Computed values

| Compound | Space group | Method | Closest Sn–S contact distance [Å] | Closest Ba–S contact distance [Å] |
|---|---|---|---|---|
| SnBa5S6 | #12 | r²SCAN+rVV10 | 3.06 | 3.14 |